Calculated properties

formula & space group & case & theory & remark & result \\
\hline
m-hafnium dioxide & - & La-Sn pair ($\mathrm{La_{Hf}}$–$\mathrm{Sn_{Hf}}$), charge 0, spin 1/2, about C1 symmetry, nucleus: Hf with 7 O at 2.03 to 2.21 Å, 2.18 Å from the atom with the most spin & DD-PBE0 on HSE06 geometries & - & net unpaired spin inside the atomic Voronoi polyhedron -0.006 electrons \\
2H-WSe2 (P63/mmc) with S on 1% of the Se sites (3.2×10²⁰ cm⁻³) & - & bulk layered crystal, periodic array of neutral dopants, at the undoped r2SCAN+rVV10 lattice, no spin-orbit coupling & r²SCAN on r²SCAN+rVV10 geometries & the same calculation in HSE06 missed its lab check & theoretical ΔE$_g$ on doping (host-like band edges) 0.001 eV \\
pristine (110) facet of Cu & - & ordered monolayer of the amine C10H6F17N (R-NH2 → RNH2*, R = 1H,1H,2H,2H-perfluorodecyl) & r²SCAN+rVV10 on rev-vdW-DF2 geometries & not checked against measurements; a thicker slab binds a little more weakly; a small difference, which magnifies errors & reaction energy per additional molecule as coverage goes from 2.79 to 3.19 nm⁻² (negative if favourable) -1.7 eV; reaction energy per additional molecule as coverage goes from 3.19 to 3.72 nm⁻² (negative if favourable) -1.8 eV \\
one Ni adatom at the triangular-microfaceted B step of the Ir(111) surface & - & - & GGA-PBEsol & - & relative energy of the lower-edge step site (terrace = 0) -0.780 eV \\
Sn–O bond cleavage in SnF$_3$-OSn(OH)$_3$ (a cluster model of SnO$_2$) by OH⁻ in aqueous solution & - & 3 further explicit waters, etchant at 1 mol/L, hydrolysis & PBE0-D3(BJ)/SMD//B3LYP-D4 & this method missed its lab check; the metal has fewer neighbors than in many solids, so may react far more easily than its film; the metal may hold too few waters; ωB97M-V's barriers on metals are below measured ones; forms with a further bridge, which can be much lower, were left out & largest free energy barrier at 25 °C measured from the reactants or any preceding minimum 68.1 kJ mol⁻¹; log10 of the Eyring rate constant per bond (s⁻¹) at 25 °C and 1 M etchant 0.9 \\
amorphous SiO$_2$ slab bearing 4.1 OH per square nanometer of surface & - & band of the symmetric Si-O stretch of OH bonded to Si (one mode per cell) at the reacting site after the step O-H* + SiMe3Cl → O-SiMe3* + HCl, 1.5 nm² cell & GGA-PBEsol & one small patch, and a learned potential made the glass; the product may have lower forms & bond length averaged over the stretching bonds 1.635 Å \\
LaCl3(10-10) & - & reaction La* + 3 Cl* + HCOOH(g) → La vacancy + LaCl2(HCOO)(g) + HCl(g) at a top La atom (originally bonded to 8 Cl), 1.96 nm² cell & HSE06-D3(BJ)//r²SCAN+rVV10 & r2SCAN+rVV10 missed its lab check on which materials etch & overall reaction energy per removed atom 4.91 eV \\
bare a-InGaZnO$_4$ (amorphous InGaZnO$_4$) surface & - & band of the Ga-C stretch of CH3 bonded to Ga (one mode per cell) at the reacting site before the step AlMe2* → AlMe* + Me* (earlier: AlMe3 monomer dissociates at its bond to Me), 1.2 nm² cell & r²SCAN+rVV10 & such values missed their lab check in r2SCAN+rVV10; one small patch, and a learned potential made the glass & harmonic wavenumber 588 cm⁻¹; harmonic wavenumber ν̃ of the deuterated analogue (D instead of H) 538 cm⁻¹ \\
amorphous In-Ga-Zn-O (In:Ga:Zn = 1:3:2) & - & O atom (bonded to 1 In, 1 Ga and 1 Zn; 2.55 Å from the defect) at interstitial H (charge -1; as a hydroxyl; nearest metals Zn at 2.4 Å, Zn at 2.4 Å, Zn at 2.4 Å, Ga at 2.6 Å and In at 2.7 Å) & HSE06 on r²SCAN geometries & such values missed their lab check; a learned potential made the glass; metals trap two of the electrons, and in HSE06 such forms are almost never as stable as charge +1; includes a lasting rearrangement of the glass & ¹⁷O QCC (C_Q) 5.56 MHz \\
amorphous In-Ga-Zn oxide (In:Ga:Zn = 2:1:2) & - & O atom (bonded to 3 In and 1 Ga; 3.44 Å from the defect) at an O vacancy (charge 0; the missing O was bonded to 1 In, 1 Ga and 1 Zn; nearest metals Ga at 1.6 Å, In at 1.6 Å, Zn at 2.0 Å, In at 3.3 Å and Zn at 3.4 Å) & r²SCAN & such values missed their lab check; a learned potential made the glass & ¹⁷O QCC (C_Q) 2.50 MHz; quadrupolar asymmetry parameter η$_Q$ 0.49 \\
otherwise H-saturated Si(110) surface & - & band of the bend of SiH bonded to three Si (4 modes per cell) beside the reacting site before the step SiH3Cl(g) → SiH3* + Cl* (at two bonded surface atoms (bare Si and bare Si)), 1.3 nm² cell & GGA-PBEsol & - & intensity-weighted mean harmonic frequency 592 cm⁻¹ \\
initially bare 4H-SiC(11-20), after adsorbing 11.2 HF per nm² & - & removal of one surface atom as SiF4(g), 1.07 nm² cell & HSE06//r²SCAN+rVV10 & not checked against measurements; a rebuilt layer, which a real surface needn't reach; an upper bound & removal energy at the easiest site found, with any ligands taken from the surface 2.65 eV \\
(001)-oriented polar orthorhombic Hf$_{0.5}$Zr$_{0.5}$O$_2$ (space group Pca2_1) between short-circuited (110)-oriented palladium electrodes & - & 8 cation planes thick, ordered alloy, fcc Pd strained to fit the film, abrupt single-domain model, polarization counted from cubic fluorite, polarized from bottom to top, with one O moved from the film's outermost layer into the electrode at the top interface, one per 79 Å², neutral cell, planes counted from the interface that the polarization points away from & r²SCAN+rVV10 & not checked against measurements; an electrode reconstructed; the defect may be spread over several sites & layer-projected DOS at the Fermi energy, cation layer 1 0.031 per eV per cation; layer-projected DOS at the Fermi energy, cation layer 2 0.0022 per eV per cation; layer-projected DOS at the Fermi energy, cation layer 3 0.00015 per eV per cation; layer-projected DOS at the Fermi energy, cation layer 4 1.3e-05 per eV per cation; layer-projected DOS at the Fermi energy, cation layer 5 2.8e-05 per eV per cation; layer-projected DOS at the Fermi energy, cation layer 6 0.00037 per eV per cation \\
decomposition of surface-bound CHCHCHCH to surface-bound CHCHCH and CH on aluminum-terminated Ni$_2$Al$_3$(10$\bar{1}$1) & - & - & rev-vdW-DF2 & not checked against measurements & surface reaction energy ΔE, each adsorbate in its own cell -1.38 eV \\
aqueous oxidation of the Si-Si bond of Si(NH2)3-SiH3 (a cluster model of silicon-rich nitride) by H2O2 & - & 3 further explicit waters, etchant at 1 mol/L, multistep oxidation & DLPNO-CCSD(T)/CBS//B3LYP-D4 plus ωB97M-V/SMD solvation & this method missed its lab check & G$_{rel}$ of the reactant complex (RC) at 25 °C, with the infinitely separated reactants set to zero 17.6 kJ mol⁻¹; activation free energy from the separated reactants to the first transition state (Si–O bond formation) at 25 °C 56.1 kJ mol⁻¹; Gibbs energy of the addition intermediate at 25 °C measured from the isolated reactants -5.2 kJ mol⁻¹; Gibbs free energy of TS2 (Si–O bond formation, Si–Si and O–O bond cleavage) relative to the separated reactants at 25 °C 25.5 kJ mol⁻¹; G(product complex) − G(separated reactants) at 25 °C -582.7 kJ mol⁻¹ \\
amorphous HfO$_2$ film on amorphous Al$_2$O$_3$ & - & Hf atom (bonded to 1 H at 1.98 Å and 5 O at 2.00 to 2.16 Å; bonded to the added H; 0.9 Å into the amorphous HfO2 from the interface) at interstitial H (charge -1; 2.3 Å into the amorphous HfO2 from the interface) in a stack & PBEsol ΔSCF on HSE06 geometries & atoms' shifts narrowly missed their lab check; one small model of the interface; the frozen core made Hf's shifts 21% too large in test molecules & Hf 4f core-level shift with respect to the mean binding energy in the interior of a-HfO$_2$ without the defect -0.52 eV; ΔE$_{init}$(Hf 4f) relative to the mean binding energy inside defect-free a-HfO$_2$ -0.61 eV; core-hole screening part of the hafnium 4f XPS peak shift from the mean position inside the defect-free amorphous HfO$_2$ layer 0.09 eV \\
gaseous Ni(PF3) & - & name: (trifluorophosphine)nickel & binary-encounter-Bethe (BEB) theory on G0W0 levels//ωB97X-D3(BJ) & not checked against measurements & electron-impact total ionization cross section (TICS) at 8 eV 0.0818 Å²; electron-impact total ionization cross section (TICS) at 10 eV 0.640 Å²; electron-impact total ionization cross section (TICS) at 12 eV 1.19 Å²; electron-impact total ionization cross section (TICS) at 15 eV 1.98 Å²; electron-impact total ionization cross section (TICS) at 20 eV 3.60 Å²; electron-impact total ionization cross section (TICS) at 30 eV 6.59 Å² \\
surface reaction SiHN(C(CH$_3$)(NCH$_3$))(CH$_3$)(ads) → SiN(C(CH$_3$)(NCH$_3$))(CH$_3$)(ads) + H(ads) on CoSi$_2$(110) (Co/Si termination) & - & - & rev-vdW-DF2 & this method missed its lab check & energy barrier for the surface reaction from the adsorbed initial state 0.78 eV \\
pristine Co(0001) slab & - & band of the antisymmetric Co-O stretch of O bonded to three Co (2 modes per cell) at the reacting site after the step MoO2Cl2 → MoOCl2* + O*, 0.8 nm² cell & rev-vdW-DF2 & the product may have lower forms & bond length averaged over the stretching bonds 1.852 Å \\
InAl$_3$P$_4$ & #215 & B incorporated on the P sublattice, an ordered alloy & r²SCAN & this charge state isn't settled & QTAIM charge of the B atom with the defect in the 0 charge state -1.90 e \\
freestanding (111)-oriented monoclinic HfO$_2$ (P21/c) thin film with a thickness of 6 cation layers & - & bare, doped with 1 Si for Hf per 49 Å² cell, dopants in the second cation layer & one-shot HSE06 on r²SCAN+rVV10 orbitals and geometries & the same calculation in r2SCAN+rVV10 missed its lab check & Si segregation energy relative to the slab centre (negative if favourable) -0.771 eV per Si \\
interstitial O near the SiO$_2$/Si$_{0.75}$Ge$_{0.25}$(110) interface, with Si$_{0.75}$Ge$_{0.25}$ strained to match Si & - & 3.3 Å into the amorphous SiO2 from interface 1, bonded to 2 Si at charge 0, bonded to 2 Si at charge -2, Fermi level at the VBM of Si0.75Ge0.25, against O2 molecules & HISS & one site in one model; its rebonding leaves an atom further out short of a bond; not checked against measurements & defect formation energy in charge state -1 -1.83 eV \\
bare tetragonal SrTiO3(001), SrO-ended & - & ordered monolayer of the carboxylic acid C19H38O2 (R-COOH → RCOO* + H*, R = octadecyl, H* on a surface anion), 3.3 molecules per nm², 1 per cell & rev-vdW-DF2 & this kind of calculation missed its lab check; such changes were mostly too negative & coating-induced work function change Δφ from the vacuum level shift under flat-band conditions 1.49 eV \\
an O vacancy with added H near the interface of amorphous SiO2 on amorphous InGaZnO4 & - & 1.5 Å into the amorphous SiO2 from interface 2 & HSE & one site in one model; includes a wider rearrangement of the stack; an unsure charge correction; the passivant doesn't stay bonded at the defect; not checked against measurements & defect passivation energy, H$_2$ molecule reference, mid-gap Fermi level of amorphous InGaZnO$_4$ (negative = energy released) -2.07 eV \\